First-principles data

Calculations on Cl absorbed interstitially just under the Sc-terminated ScSi(010) surface (b > a > c, Cl at 1.7 atoms nm⁻², most stable site, depth 2.15 to 4.3 Å) with RPBE on rescaled rev-vdW-DF2 geometries (remark: the same calculation in rev-vdW-DF2 missed its lab check on pure metals; metastable, as a structure with a displaced host atom lies over 1 eV lower) yield a Cl absorption energy relative to gas-phase HCl − ½ H$_2$ (negative = exothermic) of 2.37 eV and a ΔE vs. Cl(ads) of 4.51 eV.
Calculations on interstitial C in the subsurface of ferromagnetic Co(0001) (2.1 C atoms/nm², lowest-energy site within 2.15 Å below the surface) with RPBE on rescaled rev-vdW-DF2 geometries (remark: the same calculation in rev-vdW-DF2 missed its lab check on pure metals) yield an absorption energy (μ_C = E(CH$_4$) − 2 E(H$_2$), gas-phase references, exothermic negative) of 2.37 eV and a ΔE vs. C(ads) of 0.10 eV.
With BEEF-vdW on rescaled rev-vdW-DF2 geometries, we obtain for interstitial P beneath the Si-terminated C49-TiSi$_2$(021) surface (axes a < c < b, 1.2 P atoms/nm², most stable site 2.37 to 4.73 Å deep) (remark: the same calculation in rev-vdW-DF2 missed its lab check on pure metals; the real surface would probably be partly covered by its own adatoms; metastable, as a structure with a displaced host atom lies over 1 eV lower) an absorption energy of P relative to PH$_3$(g) − 3/2 H$_2$(g) (negative = exothermic) of 4.52 eV and a ΔE vs. P(ads) of 5.71 eV.
With r2SCAN+rVV10 on rescaled rev-vdW-DF2 geometries, we obtain for interstitial O in the subsurface of Si/Ti-terminated TiSi(210) (axes b < c < a, 1.0 O atoms/nm², most stable site up to 2.15 Å deep) (remark: the same calculation in rev-vdW-DF2 missed its lab check on pure metals; a host atom moved far off its site) an absorption energy E$_{abs}$ (O from gaseous H$_2$O minus H$_2$, negative values exothermic) of -0.17 eV and a ΔE vs. O(ads) of 1.51 eV.
Calculations on subsurface interstitial P under the Si-terminated tetragonal WSi2(112) surface (1.2 P atoms/nm², most stable site up to 2.15 Å deep) with r2SCAN+rVV10 on rescaled rev-vdW-DF2 geometries (remark: the same calculation in rev-vdW-DF2 missed its lab check on pure metals; a host atom moved far off its site; metastable, as a structure with a displaced host atom lies over 1 eV lower) yield an absorption energy of P relative to PH$_3$(g) − 3/2 H$_2$(g) (negative = exothermic) of 3.96 eV and a ΔE vs. P(ads) of 4.99 eV.
With BEEF-vdW on rescaled rev-vdW-DF2 geometries, we obtain for subsurface interstitial P under the Si-terminated NbSi2(10-12) surface (1.0 P atoms/nm², most stable site up to 2.15 Å deep) (remark: the same calculation in rev-vdW-DF2 missed its lab check on pure metals; a host atom moved far off its site; metastable, as a structure with a displaced host atom lies over 1 eV lower) an absorption energy of P relative to PH$_3$(g) − 3/2 H$_2$(g) (negative = exothermic) of 2.26 eV and a ΔE vs. P(ads) of 3.65 eV.
With rev-vdW-DF2, we obtain for P absorbed interstitially just under the Al-terminated Al$_3$Ti(110) surface (P in its lowest-energy position at 2.15–5 Å depth, 1.4 atoms nm⁻²) (remark: this method missed its lab check on pure metals; metastable, as a structure with a displaced host atom lies over 1 eV lower) an absorption energy of P relative to PH$_3$(g) − 3/2 H$_2$(g) (negative = exothermic) of 0.95 eV and a ΔE vs. P(ads) of 2.00 eV.